(11-20)-oriented BiPt2P7F24 surface (space group R3m) by r2SCAN+rVV10 -> ionization energy 6.97 eV